Relaxed structures from a DFT study of atomic H adsorbed on Si-terminated NbSi2(10-12) precovered with 3.9 N(CH3)2 per nm²

They can include metastable forms and reference structures, such as a clean host or a free molecule. Learned potentials proposed many of the starting structures, and made any amorphous part.

A slab (C12H37N6Nb27Si60), relaxed in rev-vdW-DF2 with the first 45 atoms held:
142
Lattice="14.3393 0 0 -4.658 10.7008 0 0 0 25" pbc="T T F"
Si 10.837 1.617 6
Si 6.56 2.243 6.037
Si -0.275 5.184 6
Si 9.787 5.81 6.037
Si 2.952 8.751 6
Si -1.325 9.377 6.037
Si 13.782 0.504 6.487
Si 2.67 4.071 6.487
Si 5.897 7.638 6.487
Nb 8.364 0.541 6.881
Si 4.105 1.081 6.863
Nb 11.592 4.108 6.881
Si 7.332 4.648 6.863
Nb 0.479 7.674 6.881
Si 10.559 8.215 6.863
Nb 0.284 2.986 7.313
Nb 3.511 6.553 7.313
Nb 6.738 10.12 7.313
Nb 1.702 0.082 7.744
Nb 4.929 3.648 7.744
Nb 8.156 7.215 7.744
Si 9.119 3.031 7.763
Si -1.993 6.598 7.763
Si 1.234 10.165 7.763
Si 12.238 1.901 8.138
Si 1.126 5.468 8.138
Si 4.353 9.035 8.138
Si 6.803 2.023 8.588
Si 2.526 2.649 8.626
Si 10.03 5.59 8.588
Si 5.753 6.216 8.626
Si -1.082 9.157 8.588
Si 8.981 9.783 8.626
Si 9.748 0.911 9.076
Si -1.364 4.478 9.076
Si 1.863 8.045 9.076
Nb 4.331 0.947 9.47
Si 0.071 1.487 9.451
Nb 7.558 4.514 9.47
Si 3.298 5.054 9.451
Nb 10.785 8.081 9.47
Si 6.525 8.621 9.451
Nb 10.589 3.393 9.901
Nb -0.523 6.96 9.901
Nb 2.704 10.526 9.901
Nb 12.002 0.507 10.302
Si 5.086 3.44 10.317
Nb 0.892 4.065 10.299
Si 8.327 6.999 10.304
Nb 4.119 7.641 10.294
Si -2.809 10.557 10.299
Si 8.228 2.282 10.721
Si 11.45 5.85 10.73
Si 0.34 9.421 10.708
Si 1.707 6.623 11.134
Si 12.843 3.063 11.2
Si 5.921 6.001 11.185
Si 9.155 9.578 11.232
Si 4.939 10.201 11.19
Si 2.704 2.48 11.299
Si 5.761 1.327 11.727
Si 8.988 4.872 11.739
Si -2.168 8.455 11.718
Nb 0.322 1.376 12.011
Nb 3.545 4.983 11.982
Nb 6.748 8.524 12.012
Si 10.42 1.87 12.193
Si -0.693 5.457 12.201
Si 2.521 9.013 12.194
Nb 3.331 0.22 12.346
Nb 6.588 3.815 12.393
Nb 9.804 7.359 12.39
Si 12.219 0.288 12.901
Nb 7.991 0.787 12.905
Si 1.112 3.848 12.934
Nb 11.227 4.367 12.899
Si 4.35 7.464 12.891
Nb 0.065 7.981 12.88
Si 7.423 6.276 13.023
Si -3.722 9.803 13.141
Si 4.182 2.747 13.266
Si 1.869 6.268 13.511
Si 8.854 3.17 13.563
Si -2.284 6.752 13.598
Si 0.909 10.374 13.56
Si 12.953 2.497 13.837
Si 5.162 9.765 13.833
H 6.727 5.113 13.979
N 6.695 0.225 14.9
N 9.852 3.978 14.874
H 9.029 5.945 14.917
N -1.186 7.534 14.864
N 3.781 2.848 14.971
H 2.974 0.913 15.12
H -2.181 9.401 15.062
H 6.179 2.261 15.223
H 4.613 4.767 15.207
H -0.284 5.648 15.227
H 6.099 7.328 15.214
H 2.582 8.871 15.154
H 8.789 10.653 15.262
H 10.684 2.099 15.4
N 13.393 2.051 15.494
N 5.54 9.336 15.503
C 9.337 5.147 15.605
C 2.95 1.879 15.651
H 1.895 2.209 15.688
C 3.948 4.068 15.736
C -1.693 8.645 15.688
C 6.429 1.365 15.796
C -0.591 6.542 15.782
C 2.312 9.747 15.758
C 10.288 2.998 15.884
H 2.978 4.586 15.901
C 6.221 8.136 15.947
C 13.751 0.732 15.976
H -1.176 4.025 16.149
H 7.311 8.299 16.093
H 9.547 0.495 16.215
H 0.5 0.621 16.153
H 8.479 4.868 16.248
H 10.141 5.556 16.243
H -0.852 9.122 16.22
H 0.298 6.975 16.272
H 7.337 1.565 16.391
H -2.425 8.278 16.433
H 1.415 9.501 16.359
H 3.132 9.972 16.448
H 5.602 1.135 16.495
H 9.44 2.719 16.54
C -0.741 3.08 16.493
H 11.074 3.44 16.511
C 5.5 10.346 16.542
H -1.324 6.255 16.562
H 3.299 1.718 16.691
H 0.335 3.256 16.705
H 4.383 3.843 16.73
H 11.168 0.025 16.794
H 13.241 0.53 16.939
H 5.796 7.795 16.911
H 13.119 2.801 17.452
H 5.064 9.935 17.474

A slab (C12H37N6Nb27Si60), relaxed in rev-vdW-DF2 with the first 45 atoms held:
142
Lattice="14.3393 0 0 -4.658 10.7008 0 0 0 25" pbc="T T F"
Si 10.837 1.617 6
Si 6.56 2.243 6.037
Si -0.275 5.184 6
Si 9.787 5.81 6.037
Si 2.952 8.751 6
Si -1.325 9.377 6.037
Si 13.782 0.504 6.487
Si 2.67 4.071 6.487
Si 5.897 7.638 6.487
Nb 8.364 0.541 6.881
Si 4.105 1.081 6.863
Nb 11.592 4.108 6.881
Si 7.332 4.648 6.863
Nb 0.479 7.674 6.881
Si 10.559 8.215 6.863
Nb 0.284 2.986 7.313
Nb 3.511 6.553 7.313
Nb 6.738 10.12 7.313
Nb 1.702 0.082 7.744
Nb 4.929 3.648 7.744
Nb 8.156 7.215 7.744
Si 9.119 3.031 7.763
Si -1.993 6.598 7.763
Si 1.234 10.165 7.763
Si 12.238 1.901 8.138
Si 1.126 5.468 8.138
Si 4.353 9.035 8.138
Si 6.803 2.023 8.588
Si 2.526 2.649 8.626
Si 10.03 5.59 8.588
Si 5.753 6.216 8.626
Si -1.082 9.157 8.588
Si 8.981 9.783 8.626
Si 9.748 0.911 9.076
Si -1.364 4.478 9.076
Si 1.863 8.045 9.076
Nb 4.331 0.947 9.47
Si 0.071 1.487 9.451
Nb 7.558 4.514 9.47
Si 3.298 5.054 9.451
Nb 10.785 8.081 9.47
Si 6.525 8.621 9.451
Nb 10.589 3.393 9.901
Nb -0.523 6.96 9.901
Nb 2.704 10.526 9.901
Si 5.085 3.435 10.317
Nb 0.888 4.061 10.301
Si 8.325 6.996 10.292
Nb 4.112 7.641 10.29
Si -2.808 10.567 10.308
Nb 12.001 0.52 10.354
Si 8.207 2.285 10.723
Si 11.453 5.85 10.715
Si 0.34 9.42 10.71
Si 12.847 3.071 11.145
Si 1.703 6.617 11.136
Si 5.911 5.988 11.171
Si 9.161 9.582 11.232
Si 4.968 10.21 11.215
Si 2.731 2.477 11.283
Si 5.755 1.321 11.735
Si 8.965 4.864 11.738
Si -2.136 8.433 11.691
Nb 0.352 1.397 11.977
Nb 3.544 4.976 11.985
Nb 6.764 8.519 12.018
Si 10.374 1.881 12.126
Si -0.691 5.443 12.204
Si 2.514 9.014 12.188
Nb 3.331 0.214 12.361
Nb 6.576 3.804 12.397
Nb 9.801 7.339 12.355
Nb 7.991 0.771 12.913
Si 1.142 3.827 12.934
Nb 11.191 4.372 12.864
Si 4.332 7.44 12.875
Nb 0.068 7.967 12.89
Si 7.399 6.259 13.01
Si -3.8 9.848 13.225
Si 4.156 2.733 13.308
Si 7.918 10.592 13.279
Si 12.603 2.243 13.41
Si 1.871 6.254 13.512
Si 8.846 3.139 13.572
Si -2.317 6.749 13.566
Si 0.894 10.38 13.57
Si 5.06 9.641 13.849
H 6.713 5.099 13.973
N 9.263 10.053 14.727
N 6.692 0.228 14.903
N 9.903 3.95 14.854
H 8.976 5.86 14.919
N -1.193 7.451 14.858
H 8.459 8.103 14.869
N 3.793 2.923 15.021
H 0.263 1.328 15.094
H 4.715 4.81 15.147
H -2.079 9.364 15.071
H 2.826 1.076 15.241
H 6.181 2.267 15.212
H -0.431 5.487 15.19
H 5.654 7.122 15.237
H 2.538 8.867 15.176
H 10.773 2.081 15.343
C 8.92 8.86 15.519
N 5.438 9.197 15.527
C 9.371 5.099 15.604
C -0.07 0.445 15.655
C 4.065 4.152 15.739
C -1.633 8.578 15.695
C 6.455 1.381 15.789
C 2.992 2.01 15.8
C 10.469 3.01 15.838
C -0.67 6.397 15.758
C 2.306 9.76 15.772
H 2.002 2.452 16.036
H 3.127 4.709 15.959
H 9.821 8.433 15.99
C 5.572 7.855 16.053
H 9.813 0.467 16.18
H 10.187 5.566 16.184
H -0.765 9.015 16.218
H 0.746 0.123 16.325
H 13.395 0.717 16.271
H 7.383 1.595 16.348
H 11.358 3.461 16.313
H 8.569 4.785 16.3
H 0.244 6.757 16.258
H 8.2 9.13 16.307
H 1.419 9.544 16.399
H 3.147 9.982 16.437
H 5.654 1.157 16.52
H -1.426 6.144 16.527
H -2.366 8.242 16.455
H 9.722 2.776 16.623
C 5.53 10.208 16.559
H 4.561 3.934 16.707
H 4.696 7.577 16.677
H 6.473 7.754 16.69
H 3.485 1.768 16.765
H 6.574 10.359 16.907
H 4.936 9.933 17.454

A slab (C12H37N6Nb27Si60), relaxed in rev-vdW-DF2 with the first 45 atoms held:
142
Lattice="14.3393 0 0 -4.658 10.7008 0 0 0 25" pbc="T T F"
Si 10.837 1.617 6
Si 6.56 2.243 6.037
Si -0.275 5.184 6
Si 9.787 5.81 6.037
Si 2.952 8.751 6
Si -1.325 9.377 6.037
Si 13.782 0.504 6.487
Si 2.67 4.071 6.487
Si 5.897 7.638 6.487
Nb 8.364 0.541 6.881
Si 4.105 1.081 6.863
Nb 11.592 4.108 6.881
Si 7.332 4.648 6.863
Nb 0.479 7.674 6.881
Si 10.559 8.215 6.863
Nb 0.284 2.986 7.313
Nb 3.511 6.553 7.313
Nb 6.738 10.12 7.313
Nb 1.702 0.082 7.744
Nb 4.929 3.648 7.744
Nb 8.156 7.215 7.744
Si 9.119 3.031 7.763
Si -1.993 6.598 7.763
Si 1.234 10.165 7.763
Si 12.238 1.901 8.138
Si 1.126 5.468 8.138
Si 4.353 9.035 8.138
Si 6.803 2.023 8.588
Si 2.526 2.649 8.626
Si 10.03 5.59 8.588
Si 5.753 6.216 8.626
Si -1.082 9.157 8.588
Si 8.981 9.783 8.626
Si 9.748 0.911 9.076
Si -1.364 4.478 9.076
Si 1.863 8.045 9.076
Nb 4.331 0.947 9.47
Si 0.071 1.487 9.451
Nb 7.558 4.514 9.47
Si 3.298 5.054 9.451
Nb 10.785 8.081 9.47
Si 6.525 8.621 9.451
Nb 10.589 3.393 9.901
Nb -0.523 6.96 9.901
Nb 2.704 10.526 9.901
Nb 12.002 0.507 10.302
Si 5.086 3.441 10.317
Nb 0.892 4.065 10.298
Si 8.327 6.999 10.304
Nb 4.119 7.641 10.293
Si -2.809 10.557 10.299
Si 8.228 2.282 10.721
Si 11.449 5.85 10.73
Si 0.34 9.421 10.708
Si 1.706 6.623 11.134
Si 12.842 3.062 11.2
Si 5.922 6.002 11.185
Si 9.155 9.578 11.232
Si 4.94 10.202 11.19
Si 2.704 2.48 11.299
Si 5.761 1.328 11.726
Si 8.988 4.873 11.74
Si -2.168 8.455 11.718
Nb 0.323 1.376 12.011
Nb 3.545 4.983 11.982
Nb 6.748 8.524 12.012
Si 10.42 1.87 12.194
Si -0.693 5.457 12.201
Si 2.52 9.014 12.194
Nb 3.331 0.22 12.346
Nb 6.587 3.815 12.393
Nb 9.805 7.359 12.39
Si 12.219 0.286 12.902
Nb 7.991 0.787 12.904
Si 1.111 3.847 12.933
Nb 11.228 4.367 12.899
Si 4.348 7.461 12.889
Nb 0.065 7.981 12.88
Si 7.423 6.277 13.024
Si -3.722 9.803 13.14
Si 4.182 2.747 13.266
Si 1.866 6.266 13.511
Si 8.854 3.17 13.562
Si -2.284 6.752 13.598
Si 0.908 10.375 13.561
Si 12.953 2.496 13.837
Si 5.149 9.752 13.832
H 6.726 5.114 13.979
N 6.692 0.228 14.901
N 9.852 3.976 14.874
H 9.029 5.944 14.917
N -1.185 7.534 14.864
N 3.778 2.849 14.97
H 2.96 0.919 15.116
H -2.18 9.401 15.061
H 6.179 2.265 15.219
H 4.62 4.763 15.211
H -0.283 5.648 15.227
H 6.046 7.3 15.214
H 2.576 8.874 15.16
H 8.803 10.655 15.262
H 10.684 2.098 15.4
N 13.394 2.052 15.494
N 5.525 9.319 15.501
C 2.939 1.885 15.646
C 9.337 5.146 15.605
H 1.885 2.22 15.676
C 3.949 4.068 15.736
C -1.692 8.645 15.687
C 6.426 1.369 15.794
C -0.591 6.542 15.783
C 2.309 9.752 15.762
C 10.287 2.996 15.883
H 2.981 4.592 15.897
C 6.177 8.105 15.949
C 13.753 0.735 15.979
H -1.18 4.026 16.146
H 7.268 8.246 16.106
H 9.565 0.491 16.208
H 0.501 0.629 16.168
H 8.478 4.867 16.248
H 10.141 5.555 16.243
H -0.851 9.121 16.221
H 0.297 6.975 16.273
H 7.332 1.569 16.391
H -2.426 8.278 16.431
H 1.412 9.51 16.364
H 3.131 9.979 16.45
H 5.596 1.142 16.49
H 9.438 2.716 16.538
C -0.745 3.082 16.493
H 11.072 3.438 16.513
C 5.505 10.333 16.536
H -1.324 6.254 16.561
H 3.281 1.723 16.688
H 0.329 3.26 16.71
H 4.378 3.84 16.732
H 6.522 10.696 16.783
H 13.234 0.53 16.937
H 5.736 7.771 16.908
H 13.11 2.804 17.45
H 5.065 9.932 17.471

A slab (C12H36N6Nb27Si60), relaxed in rev-vdW-DF2 with the first 45 atoms held:
141
Lattice="14.3393 0 0 -4.658 10.7008 0 0 0 25" pbc="T T F"
Si 10.837 1.617 6
Si 6.56 2.243 6.037
Si -0.275 5.184 6
Si 9.787 5.81 6.037
Si 2.952 8.751 6
Si -1.325 9.377 6.037
Si 13.782 0.504 6.487
Si 2.67 4.071 6.487
Si 5.897 7.638 6.487
Nb 8.364 0.541 6.881
Si 4.105 1.081 6.863
Nb 11.592 4.108 6.881
Si 7.332 4.648 6.863
Nb 0.479 7.674 6.881
Si 10.559 8.215 6.863
Nb 0.284 2.986 7.313
Nb 3.511 6.553 7.313
Nb 6.738 10.12 7.313
Nb 1.702 0.082 7.744
Nb 4.929 3.648 7.744
Nb 8.156 7.215 7.744
Si 9.119 3.031 7.763
Si -1.993 6.598 7.763
Si 1.234 10.165 7.763
Si 12.238 1.901 8.138
Si 1.126 5.468 8.138
Si 4.353 9.035 8.138
Si 6.803 2.023 8.588
Si 2.526 2.649 8.626
Si 10.03 5.59 8.588
Si 5.753 6.216 8.626
Si -1.082 9.157 8.588
Si 8.981 9.783 8.626
Si 9.748 0.911 9.076
Si -1.364 4.478 9.076
Si 1.863 8.045 9.076
Nb 4.331 0.947 9.47
Si 0.071 1.487 9.451
Nb 7.558 4.514 9.47
Si 3.298 5.054 9.451
Nb 10.785 8.081 9.47
Si 6.525 8.621 9.451
Nb 10.589 3.393 9.901
Nb -0.523 6.96 9.901
Nb 2.704 10.526 9.901
Nb 12.001 0.505 10.303
Si 5.091 3.447 10.308
Nb 0.89 4.064 10.298
Si 8.314 6.989 10.309
Nb 4.119 7.638 10.3
Si -2.812 10.556 10.3
Si 8.224 2.282 10.726
Si 11.444 5.852 10.729
Si 0.342 9.421 10.71
Si 1.709 6.615 11.132
Si 12.838 3.06 11.202
Si 5.948 6.017 11.208
Si 9.157 9.576 11.227
Si 4.942 10.197 11.198
Si 2.701 2.477 11.302
Si 5.754 1.327 11.744
Si 8.973 4.894 11.732
Si -2.174 8.454 11.719
Nb 0.321 1.379 12.009
Nb 3.558 4.981 11.979
Nb 6.768 8.514 12.011
Si 10.397 1.882 12.207
Si -0.7 5.455 12.199
Si 2.521 9.018 12.186
Nb 3.326 0.215 12.348
Nb 6.58 3.799 12.369
Nb 9.786 7.361 12.391
Si 12.206 0.288 12.9
Nb 7.992 0.787 12.909
Si 1.112 3.849 12.933
Nb 11.221 4.369 12.897
Si 4.355 7.466 12.9
Nb 0.064 7.978 12.878
Si 7.363 6.22 13.141
Si -3.733 9.805 13.142
Si 4.181 2.755 13.261
Si 1.886 6.274 13.511
Si 8.812 3.222 13.579
Si -2.293 6.752 13.595
Si 0.91 10.367 13.562
Si 12.944 2.493 13.832
Si 5.14 9.724 13.839
N 6.696 0.221 14.902
N 9.871 3.988 14.874
N -1.189 7.533 14.859
N 3.792 2.831 14.968
H 9.097 5.973 14.969
H 2.953 0.909 15.095
H -2.184 9.4 15.058
H 6.192 2.261 15.22
H 4.65 4.738 15.215
H -0.283 5.649 15.22
H 6.004 7.277 15.236
H 2.573 8.865 15.164
H 10.642 2.071 15.35
H 8.772 10.655 15.268
N 13.39 2.054 15.489
N 5.518 9.31 15.511
C 9.42 5.165 15.636
C 2.968 1.86 15.651
H 1.921 2.209 15.734
C 3.989 4.039 15.748
C -1.695 8.644 15.683
C 6.437 1.365 15.794
C -0.593 6.542 15.777
C 2.311 9.746 15.764
C 10.286 2.974 15.858
H 3.027 4.561 15.943
C 13.749 0.736 15.973
C 6.118 8.078 15.98
H 0.5 0.62 16.134
H -1.179 4.029 16.138
H 9.583 0.495 16.207
H 10.263 5.543 16.243
H 7.204 8.192 16.186
H -0.853 9.121 16.214
H 8.582 4.902 16.311
H 0.295 6.977 16.267
H 7.347 1.562 16.387
H -2.427 8.277 16.429
H 1.416 9.508 16.371
H 3.137 9.97 16.449
H 5.61 1.141 16.495
H 9.437 2.713 16.52
C -0.733 3.088 16.48
H 11.096 3.373 16.483
C 5.512 10.332 16.54
H -1.325 6.252 16.556
H 3.347 1.662 16.674
H 0.344 3.272 16.675
H 4.444 3.794 16.729
H 6.533 10.682 16.787
H 13.252 0.542 16.944
H 5.628 7.75 16.918
H -1.198 2.811 17.447
H 5.065 9.942 17.476
